First-principles data

## intermediate in the aqueous cleavage of the Si-H bond of SiH(SiH3)(OH)-H (a cluster model of silicon) by HF2⁻, 3 further explicit waters, etchant at 1 mol/L, associative path; at this point: adduct
ωB97M-V/SMD//B3LYP-D4 results
Si(central)–H(leaving) Wiberg index: 0.91
net atomic charge of the silicon centre from intrinsic atomic orbitals: 0.90 e
IAO partial charge of the leaving hydrogen atom: -0.19 e
WBI of the newly formed Si–F bond: 0.35

## intermediate in the aqueous oxidation of the Si-H bond of SiH2(GeH3)-H (a cluster model of SiGe) by peracetic acid with HF, 3 further explicit waters, etchant at 1 mol/L, its parts already together, multistep oxidation; at this point: adduct
ωB97M-V/SMD//B3LYP-D4 results
Si(central)–H(leaving) Wiberg index: 0.89
net atomic charge of the silicon centre from intrinsic atomic orbitals: 0.62 e
IAO partial charge of the leaving hydrogen atom: -0.18 e
WBI of the newly formed Si–O bond: 0.29

## first transition state in the aqueous oxidation of the Si-H bond of SiH(SiH3)2-H (a cluster model of silicon) by HO2⁻, 4 further explicit waters, etchant at 1 mol/L, multistep oxidation; at this point: Si-O forms
ωB97M-V/SMD//B3LYP-D4 results
Si(central)–H(leaving) Wiberg index: 0.94
net atomic charge of the silicon centre from intrinsic atomic orbitals: 0.29 e
IAO partial charge of the leaving hydrogen atom: -0.14 e
Wiberg bond index of the forming Si–O bond: 0.17

## the first transition state in the aqueous oxidation of the Si-H bond of Si(OSiH3)2(SiH3)-H (a cluster model of silicon's native oxide) by H2O2 with F⁻, 3 further explicit waters, etchant at 1 mol/L, its parts already together, multistep oxidation; at this point: Si-O forms and H transfer
ωB97M-V/SMD//B3LYP-D4 results
Si(central)–H(leaving) Wiberg index: 0.86
net atomic charge of the silicon centre from intrinsic atomic orbitals: 1.19 e
IAO partial charge of the leaving hydrogen atom: -0.19 e
Wiberg bond index of the forming Si–O bond: 0.26